DFT results

## CsRb3RhO4 (space group #8)
r2SCAN meta-GGA results
threshold energy for strong absorption (10 per micrometer): 1.965 eV
589 nm reflectivity: 25.14 %
index of refraction n for 589 nm light: 2.705
extinction coefficient k at 589 nm: 0.852
index of refraction n for 193 nm light: 2.029
extinction coefficient k at 193 nm: 1.299